* ScB7N8 (Cm, #8): r²SCAN+D3(BJ) average distance from the Sc site to its 3 nearest neighbors 1.993 Å